Computed values

## Cu self-diffusion along the coincidence interface of Cu(111) with O-terminated α-Al2O3(0001), 13:4 lattice match, 13.9° rotation, strains of -4.2% and -4.2% in Al₂O₃
RPBE results
remark: the same calculation in r2SCAN missed its lab check; an idealized interface; may depend on the cell's width; not relaxed in its magnetic state
V_Cu formation energy: 0.41 eV
self-interstitial formation energy E_f^SIA of Cu: 1.07 eV

## alpha-Al2O3 (space group R-3c), Ru on Al's site, charge +1, spin 1, about C1 symmetry, nucleus: O with 3 Al at 1.88 to 2.05 Å and 1 Ru at 1.99 Å, 1.99 Å from the atom with the most spin
r²SCAN on HSE06 geometries results
¹⁷O NQCC: 3.38 MHz
local spin population from Voronoi analysis: 0.035 electrons

## bond-breaking step CH₃CH₂OH* → CH₃CHOH* + hydrogen adatom on ruthenium (0001) with a preadsorbed CH₃ density of 5.9 nm⁻², surface cell area 1.02 nm²
harmonic transition-state theory on r²SCAN+rVV10//rev-vdW-DF2 results
remark: the same calculation in rev-vdW-DF2 missed its lab check on clean surfaces' barriers
log10 of the rate constant of the forward reaction in s⁻¹ at 200 °C: 5.1
log10 of the rate constant of the forward reaction in s⁻¹ at 300 °C: 6.3
log10 of the rate constant of the forward reaction in s⁻¹ at 400 °C: 7.2
base-10 logarithm of the per-site reverse rate constant in s⁻¹ at 300 °C and unit coverages: 5.9
log10 γ (reaction probability per gas-phase collision with the surface, no blocking by the layer, 300 °C): -5.8

## dissociation of adsorbed HfNCl into adsorbed HfCl and N on Hf/N-terminated HfN(100)
r²SCAN+rVV10//rev-vdW-DF2 results
remark: the same calculation in rev-vdW-DF2 missed its lab check
reaction barrier measured from the adsorbed reactant: 3.39 eV

## ClF₃ adsorbate on a clean wurtzite ZnO(10-10) slab, coverage 0.75 per nm², reacted: split into F2Cl (on O and Zn) and F (on Zn), 1 Cl-F bond opened
r²SCAN+rVV10 results
remark: not checked against measurements; other products may be lower
reactive adsorption energy relative to the gas-phase molecule (negative = exothermic): -3.08 eV

## clean (2×2)-reconstructed InN(0001) with indium adatoms, reaction NH2N(CH3)2(g) → NH2* + N(CH3)2* (dissociative adsorption; NH2 goes to the In rest atom and N(CH3)2 to the In adatom) at an adatom and the nearest rest atom (bare In and bare In), 1.30 nm² surface cell
r²SCAN+rVV10 results
remark: its electronic state is in doubt; the surface has already gained unpaired spins
zero-point energy correction to the activation energy from the adsorbed state: -0.11 eV
change in zero-point energy on adsorption, before reaction: 0.08 eV

## amorphous-phase In₂O₃, O atom (neighbours In at 2.10 Å (which has 5 O), In at 2.15 Å (5 O), In at 2.17 Å (6 O), In at 2.18 Å (6 O)), defect-free quenched configuration #6
LAK ΔSCF on r²SCAN geometries results
remark: not checked against measurements; a learned potential made the glass
O 1s core-level binding energy shift relative to the O average in the defect-free film: 0.35 eV

## one additional S atom incorporated in an amorphous MoN matrix, in one cell, at the highest saddle of the easiest endless path, with nearby atoms N 1.64, Mo 2.30, Mo 2.42, Mo 2.44, Mo 2.71, Mo 2.72 Å away
r²SCAN results
remark: a learned potential made the glass
Bader atomic charge q(S): -0.04 e
partial atomic volume Ω_S (rough estimate): 14.0 Å³
largest displacement magnitude among host atoms (on N): 0.65 Å